Q: What does HSE06-D3//r2SCAN+rVV10 give for GaEt3 adsorbed on a free monolayer of MoS2 (adsorbed without dissociation, 0.72/nm²) (remark: not checked against measurements)?
A: The adsorption energy (negative if bound) is -1.03 eV.

Q: What does harmonic transition-state theory on optB88-vdW//rev-vdW-DF2 give for the reaction TaCl5* + SiCl3* → TaCl4* + SiCl4* on Si-terminated TaSi2(10-12) (remark: the same calculation in rev-vdW-DF2 missed its lab check on barriers; the surface itself rearranges; the barrier may be far too high, as the path may not begin at the reactant's lowest pose; further bonds break past the saddle)?
A: The log10 of the forward rate constant in s⁻¹ (200 °C, per site at unit coverages) is -3.8, the log10 of the forward rate constant in s⁻¹ (300 °C, per site at unit coverages) is -1.0, the log10 of the forward rate constant in s⁻¹ (400 °C, per site at unit coverages) is 1.0 and the log10 of the backward rate constant in s⁻¹ (300 °C, per site at unit coverages) is 3.3.

Q: What does transition-state theory on r2SCAN+rVV10 give for the reaction Si-H + HF → Si-F + H2 of one molecule with one Si-H bond in hydrogenated amorphous silicon carbide (a-SiC:H, 42 at.% H, Si40C44H60 cell) (at one bond of length 1.49 Å chosen for a low saddle-point energy, nearest-neighbour distances of the attacked Si 1.49 Å (H) and 1.85, 1.93, 1.97 Å (C), leaving H coordinated to 1 Si) (remark: not checked against measurements; the glass is a bond-switching model; no tunnelling or back reaction)?
A: The log10 of the prefactor in s⁻¹ (including the zero-point term, 25 °C) is 13.7, the log10 of the rate constant in s⁻¹ (once the molecule is beside the bond, 400 °C) is 4.0, the log10 of the rate per bond in s⁻¹ (in equilibrium with the gas at 1 bar, 400 °C) is -0.2, the log10 of the prefactor in s⁻¹ (including the zero-point term, 400 °C) is 13.0, the log10 of the rate constant in s⁻¹ (once the molecule is beside the bond, 900 °C) is 7.6 and the log10 of the rate per bond in s⁻¹ (in equilibrium with the gas at 1 bar, 900 °C) is 2.4.

Task: estimate the LAK on r2SCAN geometries result for a Ga atom (bonded to 4 O; 3.52 Å from the defect) at an O vacancy holding one H (charge +1; as H on metal; the missing O was bonded to 1 In and 3 Zn; nearest metals Zn at 2.0 Å, In at 2.1 Å, Zn at 2.4 Å, Zn at 2.5 Å and Zn at 3.4 Å) in amorphous In-Ga-Zn-O (In:Ga:Zn = 3:1:2) (remark: such values missed their lab check; a learned potential made the glass).
Answer: quadrupole coupling C_Q of ⁷¹Ga 16.5 MHz

Task: estimate the harmonic transition-state theory on RPBE//rev-vdW-DF2 result for the reaction SiClI* → SiCl* + I* on Si-terminated C49-TiSi2(021) (axes a < c < b) (remark: the saddle is mainly another motion than the bond's breaking).
Answer: log10 of the forward rate constant in s⁻¹ (200 °C) 8.3, log10 of the forward rate constant in s⁻¹ (300 °C) 9.1, log10 of the forward rate constant in s⁻¹ (400 °C) 9.6 and log10 of the backward rate constant in s⁻¹ (300 °C, per site at unit coverages) 2.8

Task: estimate the LC-ωPBE-D3(BJ)/SMD//B3LYP-D4 with no outer waters result for the aqueous equilibrium [Cu(H2O)4]⁺ + C5H7O2⁻ ⇌ [Cu(C5H7O2)(H2O)] + 3 H2O (ligand, in any protonation state: acetylacetonate) (remark: the same calculation in ωB97M-V/SMD missed its lab check; the method's mean absolute error on like measurements is 8.8 log units).
Answer: log10 of the binding constant at 25 °C 12.6

Q: What does r2SCAN+rVV10//rev-vdW-DF2 give for the reaction Me-amd* + N2H4* → HMe-amd* + NH2NH* on Ru(10-15) (HMe-amd: N,N'-dimethylacetamidine, Me-amd: N,N'-dimethylacetamidinate) (remark: the same calculation in rev-vdW-DF2 missed its lab check)?
A: The activation barrier from the separately adsorbed reactants is 1.00 eV.

Task: estimate the ωB97M-V//ωB97X-D3(BJ) result for the gas-phase dissociation AlCl2(OEt)⁻ → AlCl(OEt) + Cl⁻ (remark: not checked against measurements).
Answer: dissociation energy at 0 K 2.34 eV

Q: What does HISS give for substitutional Cl on the C site (ClC) in 4H-carborundum (#186) (at a hexagonal (h) C lattice site, total spin moment 0 μB in the +3 charge state and 1 μB in the +2 charge state, a metastable rather than ground state in the +3 charge state) (remark: this method missed its lab check)?
A: The transition level above valence band (+3/+2) is 2.15 eV and the transition level below conduction band (+3/+2) is 1.53 eV.

Q: What does rev-vdW-DF2//r2SCAN+rVV10 give for the reaction Ru(chd)(CO)3 → C9H7O3Ru* + H* (by C-H scission, on the surface's metal atoms; Ru(chd)(CO)3 = tricarbonyl(1,3-cyclohexadiene)ruthenium) at a full inhibitor layer of pyridine (bound by pyridine → C5H4N* + ½ H2; 4.5 per nm²) on pristine (100) surface of TiN (surface cell area 1.78 nm²) (remark: not checked against measurements; from a constrained structure, not a true saddle)?
A: The transition-state energy (relative to the separated reactants) is 3.22 eV and the shift of the transition-state energy by the inhibitor (inhibited less uninhibited surface, each at its best site) is 3.08 eV.

Task: estimate the r2SCAN+rVV10//rev-vdW-DF2 result for the reaction RhCp(CO)2* → RhCp(CO)* + CO* on Rh(111) (remark: this method puts whole depositions too far uphill; the slab's lower magnetic state isn't used).
Answer: reaction energy (each species adsorbed separately) -0.75 eV

Task: estimate the PBE0-D3(BJ)//ωB97X-D3(BJ) result for gaseous GeCl3(OSiH3) (name: trichloro(siloxy)germane) (remark: not checked against measurements; the ion is at best metastable).
Answer: adiabatic ionization energy 10.22 eV

Task: estimate the ωB97M-V//ωB97X-D3(BJ) result for the gas-phase reaction WCl5 + Si(OH)(NH2)3 → W(OSi(NH2)3)Cl4 + HCl (second reactant: a molecular model of a silanol on nitride; surface modeled: silicon nitride) (remark: not checked against measurements; strong spin-orbit coupling is left out).
Answer: reaction enthalpy at 298 K -71.6 kJ/mol, Gibbs energy of reaction at 100 °C and 1 bar -64.6 kJ/mol, Gibbs energy of reaction at 200 °C and 1 bar -61.8 kJ/mol, Gibbs energy of reaction at 300 °C and 1 bar -59.0 kJ/mol and Gibbs energy of reaction at 400 °C and 1 bar -56.0 kJ/mol

Task: estimate the transition-state theory on r2SCAN+rVV10 result for the reaction O-H* + MoO2Cl2 → O-MoO2Cl* + HCl at a full inhibitor layer of trimethoxy(propyl)silane (bound by Si(nPr)(OMe)3 + H* → SiC5H13O2* + CH4O; 2.5 per nm²), less one molecule per cell, on OH-terminated amorphous HfO2 (6.7 OH nm⁻²) (supercell area 1.19 nm², p_gas = 10 Pa) (remark: not checked against measurements; one patch of a glass that a learned potential made; the separated products may be too high; with estimated vibrations).
Answer: Arrhenius activation energy of desorption of the gaseous product (400 °C) 0.38 eV, log10 of the prefactor of desorption of the gaseous product in s⁻¹ (400 °C) 15.7 and log10 of the rate constant of desorption of the gaseous product in s⁻¹ (400 °C) 12.9

Task: estimate the r2SCAN meta-GGA result for a F interstitial (F_{i}) in cubic trinickel silicide (Ni3Si) (#221) (most stable position, F coordination: 1 Si + 3 Ni).
Answer: vibrational energy ħω of F in the fixed host (lowest of three modes) 51 meV, vibrational energy ħω of F in the fixed host (middle of three modes) 51 meV and vibrational energy ħω of F in the fixed host (highest of three modes) 59 meV

Q: What does ωB97M-V//ωB97X-D3(BJ) give for the gas-phase dissociation CH2ClI⁻ (in loosely held pieces) → CH2Cl + I⁻ (remark: not checked against measurements)?
A: The dissociation energy at 0 K is 0.27 eV.